First-principles data

With r²SCAN on r²SCAN+rVV10 geometries, we obtain for a free-standing (011) film of 6 cation layers cut from polar orthorhombic (Pca21) HfO2 (polar axis c, with 1 × (OH⁻ added on the positive face and H⁺ added on the negative face) per 37 Å² cell) (remark: not checked against measurements; the bare film is only metastable) a H$_2$O adsorption energy per pair of charges placed on the faces, relative to the clean slab (negative if exothermic) of -3.320 eV.
With LDA on r²SCAN+rVV10 geometries, we obtain for a slab model of the orthorhombic Pbcn ZrO$_2$ (111) surface (free-standing, 5 cation layers) (indexed on a 5.0 × 5.6 × 5.2 Å cell, with 4 H2O taken up on each face per 48 Å² cell) (remark: the same calculation in r2SCAN+rVV10 missed its lab check; the Pbcn crystal isn't quite a minimum; the bare film is only metastable) a total-energy change on adsorption per H$_2$O added to the pristine slab (negative if stabilizing) of -1.579 eV.